Simulation summary

formation of H2O and Si(GeH3)2(OGeH3)(OSiH3) from H2O2 and Si(GeH3)3(OSiH3) in aqueous solution, 1 molar in pure water, molecules treated as undissociated, explicit solvent omitted / ωB97M-V/SMD//B3LYP-D4 (remark: checked against only a few measurements) / Gibbs free energy of reaction at 25 °C: -446.8 kJ mol⁻¹ / electronic reaction energy ΔE: -461.1 kJ mol⁻¹
aqueous reaction CH3C(O)OOH + H15FSi10 (SMILES F[SiH]1[SiH]2[SiH2][SiH]3[SiH2][SiH]([SiH2]2)[SiH2][SiH]1[SiH2]3) → CH3COOH + H15FOSi10 (SMILES F[SiH]1O[SiH]2[SiH2][SiH]3[SiH2][SiH]([SiH2]2)[SiH2][SiH]1[SiH2]3), 1 molar in pure water, molecules treated as undissociated, explicit solvent omitted / LC-ωPBE-D3(BJ)/SMD//B3LYP-D4 (remark: checked against only a few measurements) / Gibbs free energy of reaction at 25 °C: -493.2 kJ mol⁻¹
the aqueous reaction H2O + H14Si9 (SMILES [SiH2]1[SiH]2[SiH2][SiH]3[SiH2][SiH]1[SiH2][SiH]3[SiH2]2) → H14OSi9 (SMILES O[Si]12[SiH2][SiH]3[SiH2][SiH]([SiH2][SiH]1[SiH2]3)[SiH2]2) + H2, undissociated molecules at 1 mol/L in pure water, no explicit solvent / PBE0-D3(BJ)/SMD//B3LYP-D4 (remark: checked against only a few measurements) / Gibbs free energy of reaction at 25 °C: -30.8 kJ mol⁻¹
the aqueous reaction SiF(OSiH3)3 + H2SO4 → SiF(OSiH3)2(OS(O)2(OH)) + SiH3(OH), undissociated molecules at 1 mol/L in pure water, no explicit solvent / ωB97M-V/C-PCM//B3LYP-D4 (remark: checked against only a few measurements) / Gibbs free energy of reaction at 25 °C: 31.7 kJ mol⁻¹
formation of SiH(OH)2(GeH3) and GeH4 from H2O and SiH(OH)(GeH3)2 in aqueous solution, 1 molar in pure water, molecules treated as undissociated, explicit solvent omitted / r2SCAN-D4/SMD//B3LYP-D4 (remark: checked against only a few measurements) / Gibbs free energy of reaction at 25 °C: -91.3 kJ mol⁻¹
formation of Si(OH)(OSiH3)3 and GeH4 from H2O and Si(GeH3)(OSiH3)3 in aqueous solution, 1 molar in pure water, molecules treated as undissociated, explicit solvent omitted / DLPNO-CCSD(T)/CBS//B3LYP-D4 plus ωB97M-V/SMD solvation (remark: checked against only a few measurements) / Gibbs free energy of reaction at 25 °C: -107.8 kJ mol⁻¹
Si(NH2)3(NHSiH3) + H3PO4 reaction leading to SiH3(NH2) + Si(NH2)3(OP(O)(OH)2) in an aqueous medium, 1 molar in pure water, molecules treated as undissociated, explicit solvent omitted / r2SCAN-D4/SMD//B3LYP-D4 (remark: checked against only a few measurements) / Gibbs free energy of reaction at 25 °C: -79.8 kJ mol⁻¹
aqueous reaction CH3C(O)OOH + H16Si10 (SMILES [SiH2]1[SiH]2[SiH2][SiH]3[SiH2][SiH]1[SiH2][SiH]([SiH2]2)[SiH2]3) → CH3COOH + H16OSi10 (SMILES O[Si]12[SiH2][SiH]3[SiH2][SiH]([SiH2][SiH]([SiH2]3)[SiH2]1)[SiH2]2), 1 molar in pure water, molecules treated as undissociated, explicit solvent omitted / r2SCAN-D4/SMD//B3LYP-D4 (remark: checked against only a few measurements) / Gibbs free energy of reaction at 25 °C: -385.6 kJ mol⁻¹